First-principles data

Q: What does r2SCAN+U give for monoclinic copper nickel oxide Cu3NiO6 [P2_1, No. 4]?
A: The ρ is 6.15 g/cm³, the ΔE vs. competing phases is 67 meV per atom and the electronic density of states at the Fermi level N(EF) is 0.11 per eV per atom.

Task: estimate the DFT (r2SCAN) result for orthorhombic cobalt vanadium tungsten nitride CoVWN4 [Imm2, No. 44].
Answer: ρ 7.74 g/cm³, ΔE vs. competing phases 127 meV per atom and cohesive energy Ec 5.68 eV atom⁻¹

Q: What does r2SCAN+U give for monoclinic MnSi2O5 [C2/c, No. 15]?
A: The ρ is 4.08 g/cm³ and the ΔE vs. competing phases is 73 meV per atom.

Q: What does DFT (r2SCAN) give for tetragonal calcium palladium carbide CaPd5C3 [P4/mmm, No. 123]?
A: The ρ is 7.56 g/cm³, the ΔE vs. competing phases is 359 meV per atom, the cohesive energy Ec is 4.94 eV atom⁻¹ and the electronic density of states at the Fermi level N(EF) is 0.14 per eV per atom.

Task: estimate the DFT (r2SCAN) result for hexagonal Ti7B10C2 [P-6m2, No. 187].
Answer: ρ 4.60 g/cm³, ΔE vs. competing phases 7 meV per atom, cohesive energy Ec 6.87 eV atom⁻¹ and electronic density of states at the Fermi level N(EF) 0.12 per eV per atom

Q: What does DFT (r2SCAN) give for triclinic NaLiCuOF2 [P-1, No. 2]?
A: The ρ is 4.02 g/cm³ and the ΔE vs. competing phases is 54 meV per atom.

Task: estimate the DFT (PBEsol) result for SrLaFeTiSiN3 [P4/nmm].
Answer: ρ 5.72 g/cm³, ΔE vs. competing phases 15 meV per atom and electronic density of states at the Fermi level N(EF) 0.32 per eV per atom

Task: estimate the DFT (r2SCAN) result for Na2Rh2Ga2B [I4/mmm].
Answer: ρ 5.26 g/cm³, ΔE vs. competing phases 117 meV per atom, cohesive energy Ec 3.86 eV atom⁻¹ and electronic density of states at the Fermi level N(EF) 0.28 per eV per atom